- BaMg5P4 [P-3m1]: r2SCAN+SOC hole conductivity effective mass (directional harmonic mean) 0.348 m₀
- BAl4As4Sb [I-4m2]: r2SCAN hole conductivity effective mass (directional harmonic mean) 0.376 m₀